crystal, symmetry, case, method, remark, result
NbNiSi₂, #129, "(100) surface plane, thickness t = 3.5 Å", PBEsol, -, max. atomic spin moment ms 0.000 μ_B
xenotime-type HoAsO₄, -, -, PBEsol+SOC, -, max. atomic spin moment ms 3.754 μ_B; highest atom-resolved orbital moment mL in absolute value 4.189 μ_B
SrV₃O₈, #12, "(110) surface plane, thickness t = 14.0 Å", r2SCAN, -, max. atomic spin moment ms 0.804 μ_B
Ba₃FeSb₂O₆, #164, "(10-10) surface plane, thickness t = 5.0 Å", HSE06, not the ground state, max. atomic spin moment ms 3.964 μ_B